BeGeCTe (I212121) (on the lattice of BeSnCTe) was studied in r2SCAN (remark: doubtful), where its density of states N(E) averaged over approximately E_F ± 0.2 eV equals 0.083 states/eV per atom.
Within rSCAN, ordered Sn0.5Si0.5C (P-4m2) (remark: without LO-TO splitting) is found to have a top zone-centre optical mode of 723 cm^-1.